First-principles data

Task: estimate the PBEsol result for AsCuSiZr (space group P4/nmm) (biaxial ε_∥ = +1%, (001) plane).
Answer: electronic DOS in a window of about ±0.2 eV centered on the Fermi energy 0.174 states/eV per atom, strain energy 2.421 meV/atom and average in-plane normal stress (+ tensile, − compressive) 2.499 GPa

Q: What does TPSS give for Al₂CuNi₂Pt (space group P4̄m2)?
A: The electronic DOS in a window of about ±0.2 eV centered on the Fermi energy is 0.608 states/eV per atom.

Task: estimate the PBE result for HfNbCN (space group R3m).
Answer: electronic DOS in a window of about ±0.2 eV centered on the Fermi energy 0.340 states/eV per atom and mean magnitude of the group velocity on the Fermi surface 6.547 10⁵ m/s

Q: What does r2SCAN give for HfAs (space group Fm-3m)?
A: The electronic DOS in a window of about ±0.2 eV centered on the Fermi energy is 0.441 states/eV per atom, the mean magnitude of the group velocity on the Fermi surface is 8.539 10⁵ m/s, the G_VRH is 68.99 GPa, the Young's modulus (Voigt–Reuss–Hill average) is 177.3 GPa, the second-order elastic constant C11 is 333.8 GPa and the second-order elastic constant C12 is 39.01 GPa.

Q: What does PBE give for Al₂FeRu (space group P4/mmm)?
A: The electronic DOS in a window of about ±0.2 eV centered on the Fermi energy is 0.928 states/eV per atom, the mean magnitude of the group velocity on the Fermi surface is 3.466 10⁵ m/s and the spin polarization near E_F is -49.78 %.

Q: What does PW91 give for Al₄NaZr (space group Pm)?
A: The electronic DOS in a window of about ±0.2 eV centered on the Fermi energy is 0.499 states/eV per atom.

Task: estimate the r2SCAN result for Al₂Mg (space group Cmcm).
Answer: electronic DOS in a window of about ±0.2 eV centered on the Fermi energy 0.382 states/eV per atom

Task: estimate the LDA result for PtWS2Te2 (space group P3m1).
Answer: electronic DOS in a window of about ±0.2 eV centered on the Fermi energy 0.515 states/eV per atom

Q: What does PBEsol give for AsCuF₄ (space group Cmmm) (at p = 8 GPa)?
A: The electronic DOS in a window of about ±0.2 eV centered on the Fermi energy is 0.482 states/eV per atom, the spin polarization near E_F is -61.36 % and the maximum local spin moment is 0.171 μB.

Q: What does PBE give for CoGeNiSi (space group P2₁/m) (+0.75% uniaxial strain parallel to [001])?
A: The electronic DOS in a window of about ±0.2 eV centered on the Fermi energy is 0.417 states/eV per atom.

Q: What does revPBE give for ordered Na₀.₅Li₀.₅FeP (space group P4mm) (biaxial ε_∥ = -1%, (001) plane)?
A: The electronic DOS in a window of about ±0.2 eV centered on the Fermi energy is 0.463 states/eV per atom.

Q: What does PBEsol give for Pt4GeSi3 (space group Pm) (+2.4% uniaxial strain along [100], other dimensions held)?
A: The electronic DOS in a window of about ±0.2 eV centered on the Fermi energy is 0.249 states/eV per atom, the strain energy is 6.927 meV/atom and the longitudinal stress in uniaxial tension (+) or compression (−) is 5.944 GPa.

Q: What does PBEsol give for CN₂O₂Pr₂ (space group P3̄m1) (+0.75% uniaxial strain parallel to [112̄0])?
A: The electronic DOS in a window of about ±0.2 eV centered on the Fermi energy is 1.694 states/eV per atom, the spin polarization near E_F is 100 %, the maximum local spin moment is 1.874 μB, the strain energy is -0.226 meV/atom and the longitudinal stress in uniaxial tension (+) or compression (−) is 0.898 GPa.

Task: estimate the r2SCAN result for Ag₃Bi₂Co₃In₂ (space group Pmm2).
Answer: electronic DOS in a window of about ±0.2 eV centered on the Fermi energy 0.419 states/eV per atom, spin polarization near E_F -29.69 % and maximum local spin moment 1.590 μB

Task: estimate the PBE result for BaSrIrO4 (space group I4mm).
Answer: electronic DOS in a window of about ±0.2 eV centered on the Fermi energy 0.564 states/eV per atom and spin polarization near E_F -6.17 %

Q: What does MS2 give for ordered Hf₀.₅Zr₀.₅N (space group P4/mmm) (biaxial ε_∥ = +3%, (001) plane)?
A: The electronic DOS in a window of about ±0.2 eV centered on the Fermi energy is 0.314 states/eV per atom, the mean magnitude of the group velocity on the Fermi surface is 10.15 10⁵ m/s, the strain energy is 38.96 meV/atom and the average in-plane normal stress (+ tensile, − compressive) is 16.75 GPa.